{"formula": "ordered In0.75Ga0.25P(100) slab", "sg": "P-43m", "xc": "r²SCAN+rVV10", "vacuum work function [eV]": 4.78}